{"formula": "VN", "sg": "P-6m2", "case": "Ir migration by the vacancy mechanism, on V's site, paired with a vacancy of V", "xc": "RPBE on r2SCAN geometries", "remark": "not checked against measurements; activation energies built on it missed their lab check", "migration barrier Em (∥ [001]) [eV]": 2.87, "upper bound on the migration barrier for three-dimensional diffusion [eV]": 3.02, "highest saddle-point energy for solute jumps, relative to the most stable solute–vacancy pair [eV]": 0.66}
{"formula": "hafnium diboride", "sg": "#191", "case": "Ta hopping between interstitial positions", "xc": "DFT-r2SCAN", "remark": "not checked against measurements; a lower path may be missing", "migration energy in the (001) plane [eV]": 1.81, "upper bound on the migration barrier for three-dimensional diffusion [eV]": 2.34, "interstitial migration energy Em along a path that never takes a substitutional site [eV]": 2.30}
{"formula": "diffusion of the interstitial N in bulk B20 CoSi", "xc": "RPBE", "remark": "the same calculation in r2SCAN missed its lab check", "migration energy barrier [eV]": 0.94}
{"formula": "niobium disilicide", "sg": "#180", "case": "vacancy-mediated migration of Au, on the Nb sublattice, in a pair with one Nb vacancy", "xc": "optB86b-vdW on r2SCAN geometries", "remark": "not checked against measurements; an upper bound; activation energies built on it missed their lab check", "migration barrier Em (∥ [001]) [eV]": 4.90, "upper bound on the migration barrier for three-dimensional diffusion [eV]": 5.26, "highest saddle-point energy for solute jumps, relative to the most stable solute–vacancy pair [eV]": 1.12}
{"formula": "TiSi", "sg": "Pnma", "case": "K migration by the vacancy mechanism, on Si's site, paired with a vacancy of Si, axes b < c < a", "xc": "optB86b-vdW on r2SCAN geometries", "remark": "not checked against measurements; an upper bound; activation energies built on it missed their lab check", "migration barrier Em (∥ [010]) [eV]": 2.34, "in-plane (100) migration barrier, upper bound [eV]": 4.23, "upper bound on the migration barrier for three-dimensional diffusion [eV]": 4.35, "highest saddle-point energy for solute jumps, relative to the most stable solute–vacancy pair [eV]": 2.34}
{"formula": "TiC", "sg": "Fm-3m", "case": "Fe migration by the vacancy mechanism, on C's site, paired with a vacancy of C", "xc": "optB86b-vdW on r2SCAN geometries", "remark": "not checked against measurements; a lower path may be missing; activation energies built on it missed their lab check", "migration barrier in all three dimensions [eV]": 2.02, "highest saddle-point energy for solute jumps, relative to the most stable solute–vacancy pair [eV]": 2.02}
{"formula": "tantalum carbide", "sg": "#225", "case": "vacancy-mediated migration of Sn, on the C sublattice, in a pair with one C vacancy", "xc": "RPBE on r2SCAN geometries", "remark": "not checked against measurements; activation energies built on it missed their lab check", "migration barrier in all three dimensions [eV]": 3.11, "highest saddle-point energy for solute jumps, relative to the most stable solute–vacancy pair [eV]": 2.98}
{"formula": "cubic BAs", "sg": "F-43m", "case": "Br migration by the interstitial mechanism, path: the lowest for long-range travel, charge +1", "xc": "DFT-r2SCAN", "remark": "an unconfirmed saddle; not checked against measurements", "Em [eV]": 1.11, "pressure derivative of the migration barrier, dE_m/dP [Å³]": 0.9, "strain derivative of the migration barrier for biaxial strain in the (001) plane (tensile positive), minimum over orientations [meV/%]": -123, "rate of change of the diffusion barrier with equibiaxial tensile strain in the (001) plane, highest value over orientations [meV/%]": 209, "(∂Em/∂ε)_min over orientations, uniaxial stress along [110], tension positive [meV/%]": -60, "(∂Em/∂ε)_max over orientations, uniaxial stress along [110], tension positive [meV/%]": 111}